Computed values

RbYF4 [R-3m], same cell size and shape as KYF4 by HSE06@PBE => calculated bandgap 9.49 eV
GaInO3 [Cm] by r²SCAN => calculated bandgap 2.04 eV [experiment: GaInO3 (β-Ga2O3 type, C2/m): band gap 3.3 eV (approximate)]
InBiTe [P3m1] by GGA-PBEsol => calculated bandgap 0.00 eV
ScInO3 [R-3], -0.5% biaxial strain parallel to (0001) by HSE06 => calculated bandgap 4.59 eV
In3GaTe4 [I422], +3% biaxial strain parallel to (110) by HSEsol => calculated bandgap 0.50 eV
Hf2Zr2Ti3N7 [R3m] by GGA-PBEsol => calculated bandgap 0.00 eV
W4C3 [R-3m], on the lattice of Nb4C3 by GGA-PBE => calculated bandgap 0.00 eV
BSb [F-43m] by r²SCAN => calculated bandgap 0.86 eV
BaPbTi2O6 [Pmm2], uniaxial strain ∥ [001]: -2% by r²SCAN => calculated bandgap 2.34 eV
Pb2Sb2O5 [P-3m1] by r²SCAN+rVV10 (remark: doubtful: the gap is so narrow that the bands may be crossed or inverted) => calculated bandgap 0.03 eV
Ge2N2O [Cmc21], +0.5% biaxial strain parallel to (001) by GGA-PBEsol => calculated bandgap 2.74 eV
AgAuSn [I4/mmm], uniaxial strain ∥ [110]: +1.5% by GGA-PBEsol => calculated bandgap 0.00 eV